First-principles data

| crystal | case | method | remark | highest phonon wavenumber at q = 0 (without LO–TO splitting) [cm⁻¹] |
|---|---|---|---|---|
| hcp Ru | pressure: 9 GPa | EAM (force field) | without LO-TO splitting | 310 |